Formula	Symmetry	Functional	net spin moment [μB per atom]
barium manganese arsenide	I4/mmm	r2SCAN	0.00